First-principles data

Mo-doped In2O3 (Ia-3, 6.25% of In sites substituted, 1.9×10²¹ cm⁻³) (periodic array of neutral dopants, site beside 6 O, at the undoped r2SCAN lattice, a competing form, moved to the site beside 6 O, site symmetry 2) was studied in DFT-r2SCAN (remark: not checked against measurements), where its energy relative to the preferred form with site symmetry -3 equals 0.22 eV, its interatomic distance from Mo averaged over its first nearest neighbors (1NN) equals 2.069 Å, its distance from Mo to its closest neighboring atom equals 2.013 Å, its maximum nearest-neighbour distance of Mo equals 2.175 Å, its Mo off-centering distance equals 0.04 Å and its net magnetisation per impurity atom equals 2.04 μB. Within DFT-r2SCAN, Sn-doped In2O3 (Ia-3, 6.25% of In sites substituted, 1.9×10²¹ cm⁻³) (periodic array of neutral dopants, site beside 6 O, at the undoped r2SCAN lattice, a competing form, moved to the site beside 6 O, site symmetry 2) (remark: not checked against measurements) is found to have an energy relative to the preferred form with site symmetry -3 of 0.070 eV, an interatomic distance from Sn averaged over its first nearest neighbors (1NN) of 2.109 Å, a distance from Sn to its closest neighboring atom of 2.066 Å, a maximum nearest-neighbour distance of Sn of 2.154 Å and a Sn off-centering distance of 0.01 Å.